Simulation summary

With DFT (r2SCAN), we obtain for an O vacancy near the HfSiO<sub>4</sub>-on-Si(001) interface after H addition to the defect (0.4 Å deep in a-HfSiO<sub>4</sub> from interface 1 (top (001) surface of Si)) (remark: one site in one model; not checked against measurements) a binding energy (positive if bound) relative to a free H atom (Fermi level at the VBM of Si) of 2.96 eV, a binding energy (positive if bound) relative to a free H atom (Fermi level at mid-gap of Si) of 2.58 eV and a binding energy (positive if bound) relative to a free H atom (Fermi level at the CBM of Si) of 2.20 eV.

With rev-vdW-DF2, we obtain for the reaction HCOOH* → HCO* + OH* on Rh(111) precovered with 2.5 Me-amd per nm² (1.57 nm² cell, Me-amd: N,N'-dimethylacetamidinate) (remark: this method missed its lab check on clean surfaces' barriers; the barrier may be too high, as the path starts above the reactants' lowest state; the clean surface's value is doubtful; the clean surface's cell may differ in width) an energy of the transition state less that on the clean surface, both relative to the gas of -0.12 eV.

Calculations on the band of the Hf-N stretch of N bonded to two C and Hf (mixed with the rock of CH3 bonded to N; symmetric N-C stretch of CH3 bonded to N; one mode per cell) at the reacting site after the step O-Hf(C5H5)(NMe2)2* → O-HfH(C5H5)(NMe2)* + MeN=CH2 (earlier: HfCp(NMe2)3 binds at O-H and loses NMe2 as HNMe2) on hydroxylated α-cristobalite SiO<sub>2</sub>(101) (single silanols, 4.9 OH/nm²) (computational cell 1.6 nm² in area) with rev-vdW-DF2 (remark: the product may have lower forms) yield a mean length of the stretching bonds of 2.013 Å.

With r²SCAN+rVV10, we obtain for a lone Nb adatom at a square-microfaceted A step on Pt(111) (remark: the adatom is metastable, as it's lower once it enters or rearranges the surface; the slab's magnetism may be an artefact) an energy at the step's foot relative to the terrace of -1.619 eV.